{"formula": "hexagonal Ni3Ge2", "sg": "P-6m2", "xc": "DFT-r2SCAN", "crystallographic density D_x [g/cm3]": 8.37, "crystal binding energy relative to isolated atoms [eV atom⁻¹]": 4.57, "density of states at the Fermi energy [per eV per atom]": 0.434}
{"formula": "hexagonal Rh3PbSn2", "sg": "P6/mmm", "case": "treated as non-magnetic", "xc": "DFT-r2SCAN", "crystallographic density D_x [g/cm3]": 10.50, "crystal binding energy relative to isolated atoms [eV atom⁻¹]": 4.67, "density of states at the Fermi energy [per eV per atom]": 0.285}
{"formula": "triclinic Mn2B", "sg": "P-1", "xc": "DFT-r2SCAN", "crystallographic density D_x [g/cm3]": 6.27, "E_hull (compound itself excluded from the hull) [meV atom⁻¹]": 90, "crystal binding energy relative to isolated atoms [eV atom⁻¹]": 4.44, "density of states at the Fermi energy [per eV per atom]": 0.44, "lab value": "Mn2B (tetragonal, I4/mcm): density = 7.2 g/cm³ (298 K)"}
{"formula": "orthorhombic Ca3MnN3", "sg": "Cmcm", "xc": "DFT-r2SCAN", "crystallographic density D_x [g/cm3]": 3.39, "E_hull (compound itself excluded from the hull) [meV atom⁻¹]": -48, "crystal binding energy relative to isolated atoms [eV atom⁻¹]": 4.45}
{"formula": "tetragonal ThPaCN", "sg": "P4/mmm", "xc": "DFT-r2SCAN", "crystallographic density D_x [g/cm3]": 11.92, "E_hull (compound itself excluded from the hull) [meV atom⁻¹]": 33, "crystal binding energy relative to isolated atoms [eV atom⁻¹]": 7.28}
{"formula": "grandidierite MgAl3SiO6(BO3)", "xc": "DFT-r2SCAN", "crystallographic density D_x [g/cm3]": 2.93, "E_hull (compound itself excluded from the hull) [meV atom⁻¹]": -14, "crystal binding energy relative to isolated atoms [eV atom⁻¹]": 6.40}
{"formula": "orthorhombic Ni6GaTe2", "sg": "Cmmm", "xc": "DFT-r2SCAN", "crystallographic density D_x [g/cm3]": 8.65, "crystal binding energy relative to isolated atoms [eV atom⁻¹]": 4.11, "density of states at the Fermi energy [per eV per atom]": 0.465}
{"formula": "tetragonal NaHf5Ge5Sb5", "sg": "P4/nmm", "xc": "r2SCAN+rVV10", "crystallographic density D_x [g/cm3]": 9.40, "E_hull (compound itself excluded from the hull) [meV atom⁻¹]": 31, "crystal binding energy relative to isolated atoms [eV atom⁻¹]": 4.84, "density of states at the Fermi energy [per eV per atom]": 0.29}
{"formula": "trigonal Sc3Hf2Hg2B8", "sg": "P-3m1", "xc": "DFT-r2SCAN", "crystallographic density D_x [g/cm3]": 8.82, "E_hull (compound itself excluded from the hull) [meV atom⁻¹]": 32, "crystal binding energy relative to isolated atoms [eV atom⁻¹]": 5.86, "density of states at the Fermi energy [per eV per atom]": 0.35}
{"formula": "Tl3VO4", "sg": "I-43m", "xc": "DFT (LDA)", "crystallographic density D_x [g/cm3]": 8.60, "E_hull (compound itself excluded from the hull) [meV atom⁻¹]": 64}
{"formula": "triclinic MnSc14HfO24", "sg": "P-1", "xc": "DFT-r2SCAN", "crystallographic density D_x [g/cm3]": 4.33, "E_hull (compound itself excluded from the hull) [meV atom⁻¹]": 11, "crystal binding energy relative to isolated atoms [eV atom⁻¹]": 7.10}
{"formula": "tetragonal CaAlSi", "sg": "I4_1md", "xc": "DFT-r2SCAN", "crystallographic density D_x [g/cm3]": 2.40, "E_hull (compound itself excluded from the hull) [meV atom⁻¹]": 13, "crystal binding energy relative to isolated atoms [eV atom⁻¹]": 3.89, "density of states at the Fermi energy [per eV per atom]": 0.35}
{"formula": "tetragonal NaLiLa7Co4Zn4B4", "sg": "I4mm", "xc": "r2SCAN+rVV10", "crystallographic density D_x [g/cm3]": 5.87, "E_hull (compound itself excluded from the hull) [meV atom⁻¹]": 15, "crystal binding energy relative to isolated atoms [eV atom⁻¹]": 4.33, "density of states at the Fermi energy [per eV per atom]": 0.66}
{"formula": "stannite Ag2CdGeSe4", "xc": "DFT-r2SCAN", "crystallographic density D_x [g/cm3]": 5.63, "E_hull (compound itself excluded from the hull) [meV atom⁻¹]": 10, "crystal binding energy relative to isolated atoms [eV atom⁻¹]": 2.97}
{"formula": "rhombohedral Cs2Sc15In15Te32", "sg": "R-3m", "xc": "r2SCAN+rVV10", "crystallographic density D_x [g/cm3]": 5.66, "E_hull (compound itself excluded from the hull) [meV atom⁻¹]": 76, "crystal binding energy relative to isolated atoms [eV atom⁻¹]": 3.86, "density of states at the Fermi energy [per eV per atom]": 0.11}
{"formula": "HfSn2O6", "sg": "Pmmm", "xc": "DFT-r2SCAN", "crystallographic density D_x [g/cm3]": 7.70, "E_hull (compound itself excluded from the hull) [meV atom⁻¹]": 17, "crystal binding energy relative to isolated atoms [eV atom⁻¹]": 5.82}
{"formula": "tetragonal Zr25Pd3Ge12", "sg": "I4/mcm", "xc": "DFT-r2SCAN", "crystallographic density D_x [g/cm3]": 7.29, "E_hull (compound itself excluded from the hull) [meV atom⁻¹]": 92, "crystal binding energy relative to isolated atoms [eV atom⁻¹]": 5.75, "density of states at the Fermi energy [per eV per atom]": 0.75}
{"formula": "LaNbO4", "sg": "C2/c", "xc": "r2SCAN+rVV10", "crystallographic density D_x [g/cm3]": 5.97, "E_hull (compound itself excluded from the hull) [meV atom⁻¹]": -80, "crystal binding energy relative to isolated atoms [eV atom⁻¹]": 7.20, "lab value": "LaNbO4 (monoclinic, C2/c): density = 5.906 g/cm³ (powder, X-ray density, XRD unit cell)"}
{"formula": "hexagonal W3B2C2", "sg": "P6_3/mmc", "xc": "DFT-r2SCAN", "crystallographic density D_x [g/cm3]": 14.08, "E_hull (compound itself excluded from the hull) [meV atom⁻¹]": 92, "crystal binding energy relative to isolated atoms [eV atom⁻¹]": 7.53, "density of states at the Fermi energy [per eV per atom]": 0.22}
{"formula": "TlReO4", "sg": "I41/amd", "xc": "DFT-r2SCAN", "crystallographic density D_x [g/cm3]": 6.02, "E_hull (compound itself excluded from the hull) [meV atom⁻¹]": 32, "crystal binding energy relative to isolated atoms [eV atom⁻¹]": 5.13, "lab value": "TlReO4 (phase not stated): density = 6.89 g/cm³"}
{"formula": "rhombohedral Ba2Mg2Sb2Te", "sg": "R-3m", "xc": "r2SCAN+rVV10", "crystallographic density D_x [g/cm3]": 4.68, "E_hull (compound itself excluded from the hull) [meV atom⁻¹]": 4, "crystal binding energy relative to isolated atoms [eV atom⁻¹]": 3.60}
{"formula": "Cs10ICl9", "sg": "P4/mmm", "xc": "r2SCAN+rVV10", "crystallographic density D_x [g/cm3]": 4.18, "E_hull (compound itself excluded from the hull) [meV atom⁻¹]": 9, "crystal binding energy relative to isolated atoms [eV atom⁻¹]": 3.33}
{"formula": "tetragonal FeAl", "sg": "P4/mmm", "xc": "DFT-r2SCAN", "crystallographic density D_x [g/cm3]": 5.45, "E_hull (compound itself excluded from the hull) [meV atom⁻¹]": 45, "crystal binding energy relative to isolated atoms [eV atom⁻¹]": 4.33, "density of states at the Fermi energy [per eV per atom]": 0.50, "lab value": "FeAl (Pm-3m): density = 5.56 g/cm³"}
{"formula": "Cu17S8", "sg": "P-1", "xc": "DFT-r2SCAN", "crystallographic density D_x [g/cm3]": 5.76, "E_hull (compound itself excluded from the hull) [meV atom⁻¹]": 70, "crystal binding energy relative to isolated atoms [eV atom⁻¹]": 3.73, "density of states at the Fermi energy [per eV per atom]": 0.11}